compound & symmetry & case & functional & remark & result \\
\hline
β-Si3N4(0001) with 6.0 NH2 and 6.0 NH per nm² & - & band of the scissor of NH2 bonded to Hf and Si (one mode per cell) at the reacting site after the step N-Hf(NH2)(NEtMe)2* + NH3 → N-Hf(NH2)2(NEtMe)* + HNEtMe (earlier: Hf(NEtMe)4 binds at N-H and loses NEtMe as HNEtMe, then NH3 replaces the grafted group's NEtMe with NH2, releasing HNEtMe), 1.5 nm² cell & r2SCAN+rVV10 & such values missed their lab check in r2SCAN+rVV10; the product may have lower forms & ω$_{harm}$ 1579 cm^-1; harmonic band position after H → D exchange 1171 cm^-1 \\
bare (110)-oriented Mo & - & band of the C-C stretch of CH bonded to two C and Mo (mixed with the bend of CH bonded to two C and Mo; the highest in wavenumber of 3 such; one mode per cell) at the reacting site after the step C5H5* → C5H4* + H* (earlier: Cp is adsorbed alone), 1.1 nm² per periodic cell & DFT-PBEsol & such values missed their lab check in r2SCAN+rVV10; the product may have lower forms & ω$_{harm}$ 1322 cm^-1 \\
H adatom on Ru(0001) at an hfac precoverage of 1.3×10¹⁴ cm⁻² & - & 1.59 nm² cell, hfac: hexafluoroacetylacetonate & rev-vdW-DF2 & - & shortest H–Ru bond length between adsorbate and surface 1.90 Å \\
indium gallium oxide (amorphous, 1 In per 2 Ga) & - & In atom (bonded to 6 O; 3.21 Å from the defect) at interstitial H (charge -1; as a hydroxyl; nearest metals Ga at 2.4 Å, Ga at 2.5 Å, Ga at 2.8 Å, In at 2.9 Å and In at 3.2 Å) & HSE06 on r2SCAN geometries & such values missed their lab check, which had only other elements; a learned potential made the glass; metals trap two of the electrons, and in HSE06 such forms are almost never as stable as charge +1; includes a lasting rearrangement of the glass & quadrupole coupling constant C_Q of ¹¹⁵In 257 MHz \\
decomposition of Si$_{3}$H$_{8}$* to SiH$_{3}$SiHSiH$_{3}$* + H* on Ru/Si-terminated RuSi(110) in the CsCl structure type, preloaded with 14.4 Si/nm² & - & slab cell with a surface area of 0.97 nm² & r2SCAN+rVV10//rev-vdW-DF2 & not checked against measurements; the surface itself rearranges & reaction energy with each species adsorbed separately -0.46 eV \\
baddeleyite (zirconium(IV) oxide) & - & Pt substitutional on Zr, net magnetization 1 μB (q = -1), 0 μB (q = -2), metastable geometry for q = -1 & HISS & one charge is never the lowest (negative U); the host also self-traps holes; such barriers missed their lab check, and real ones can be far lower & Marcus barrier height for hole trapping at the defect with charge -2 0.70 eV \\
Si(100)-(2×1), with one H on each dimer atom & - & band of the Si-H stretch of SiH bonded to three Si (4 modes per cell) at the reacting site after the step Si-H* + Ru(EtCp)(dmpd) → Si-Ru(EtCp)* + Hdmpd (dmpd = 2,4-dimethylpentadienyl), 1.2 nm² cell & rev-vdW-DF2 & not checked against measurements; the product may have lower forms & IR band intensity per simulation cell (electric field along the surface normal) 39 km/mol \\
4H-carborundum & - & S substitutional on C complexed with a vanadium substitutional on Si, 4H polytype, charge +2, spin 1/2, on the quasi-cubic site of C and the quasi-cubic site of Si, about Cs symmetry, nucleus: C with 3 Si at 1.86 to 1.87 Å and 1 V at 1.95 Å, 1.95 Å from the atom with the most spin, mean of 2 alike & DD-PBE0 on HSE06 geometries & - & isotropic ¹³C hyperfine coupling constant -12.1 MHz; axial component b of the carbon-13 hyperfine tensor (A∥ = a + 2b) 3.21 MHz; Voronoi spin population of the atom 0.012 electrons \\
tetragonal SrTiO3 & I4/mcm & Ag on Ti's site, net spin 1 μB at charge -2 and 0 μB at charge -3 & DD-r2SCAN & depends on the cell's size; may include a distortion of the host itself; such values missed their lab check & photoluminescence linewidth at 0 K for recombination of a valence-band hole with the defect in charge state -3 0.48 eV \\
O vacancy occupied by a single H atom in amorphous In-Sn-Zn-O (In:Sn:Zn = 4:1:1) & - & - & DD-PBE0 & a learned potential made the glass; not checked against measurements; in r2SCAN it would probably ionise first at some sites & σ of the lowest single-hop E$_{m}$ over sites (H transfer from metal to metal, charge +1) 0.66 eV; σ(E$_{m}$,min) over sites, metal-bound H → OH, q = +1 0.37 eV \\
O$_{2}$* → 2 O* on Cp-precovered Rh(211) (1.7 Cp/nm²) & - & slab cell with a surface area of 1.78 nm² & optB88-vdW//rev-vdW-DF2 & the same calculation in rev-vdW-DF2 missed its lab check on clean surfaces' barriers; it may split as it lands; the search may have missed a lower arrangement of the layer & activation energy (E$_{a}$) relative to the adsorbed reactant state 0.17 eV \\
amorphous SiOCN containing 11 atomic percent hydrogen (modeled as Si$_{40}$O$_{40}$N$_{18}$C$_{10}$H$_{14}$) & - & reaction Si-O + HCl → Si-Cl + H-O of one molecule with one Si-O bond, at one Si–O–Si linkage of 111°, 1.62 Å breaking bond selected for a low-energy saddle point, target Si bonded to 3 O and 1 N, leaving O to 2 Si & rev-vdW-DF2 on r2SCAN+rVV10 geometries & the same calculation in r2SCAN+rVV10 missed its lab check on reaction energies; the glass is a bond-switching model; the attacked bond doesn't fully break & energy of the product minus that of the free molecule plus the empty glass 0.24 eV \\
hydroxylated m-HfO$_{2}$(-111) surface with terminal OH, bridging OH and H$_{2}$O coverages of 2.3, 2.3 and 2.3 nm⁻² & - & C atom (bonded to H and 2 C; one of 3 alike) of intact adsorbed pyridine, surface concentration Γ = 0.76 nm⁻² & HSE06 ΔSCF on r2SCAN+rVV10 geometries & its lab check passed, but had no case like this & C 1s binding energy (referenced to the vacuum level of the adsorbate-free surface, calibrated to one measured line) 290.72 eV \\
Mg replacing Al near the interface of an amorphous Al$_{2}$O$_{3}$ layer on amorphous InGaZnO$_{4}$ & - & layer: amorphous Al$_{2}$O$_{3}$, distance from interface 2: 0.5 Å, bonded atoms: 4 O & DFT-HSE06 & one site in one model; a metastable level; not converged with the cell's size; this method missed its lab check; includes rebonding & optical (vertical) transition level ε$_{opt}$(0→-1) with respect to the valence band maximum of amorphous InGaZnO$_{4}$ 3.10 eV; E$_{relax}$ after vertical transition (0 → -1) 1.94 eV; 1D configuration coordinate offset ΔQ, charge states 0/-1 13.3 amu^½ Å \\
zinc-blende gallium monoarsenide & - & Cu substitutional on Ga complexed with a Se substitutional on As, charge -1, atom: As with 1 Cu at 2.35 Å and 3 Ga at 2.42 to 2.43 Å, 2.4 Å from the defect & HSE06 ΔSCF on r2SCAN geometries & such values missed their lab check; one k-point can split like atoms by about 0.3 eV & As 3d core-level binding energy shift from the defect-free crystal -0.73 eV \\
hydroxylated MgO(111), with 13.1 bridging OH per nm² & - & band of the Hf-O stretch of O bonded to Hf and three Mg (mixed with the Mg-O stretch of O bonded to Hf and three Mg; skeletal bend at Mg bonded to six O; one mode per cell) at the reacting site after the step O-H* + HfCl4 → O-HfCl3* + HCl, 0.9 nm² per periodic cell & rev-vdW-DF2 & not checked against measurements; the product may have lower forms & IR band intensity per simulation cell (electric field along the surface normal) 43 km/mol \\